DFT results

crystal	case	functional	remark	C_Q(¹⁷O) [MHz]	quadrupolar asymmetry parameter ηQ
low-density amorphous structure of InGaZnO4 at 5.53 grams per cubic centimetre	O atom (bonded to 1 In, 1 Ga and 1 Zn; 2.87 Å from the defect) at interstitial H (charge -1; as H on metal; nearest metals Ga at 1.6 Å, In at 2.5 Å, In at 2.5 Å, Zn at 2.6 Å and Ga at 2.6 Å)	r²SCAN	such values missed their lab check; a learned potential made the glass; usually not the lowest form at this charge	4.61	0.86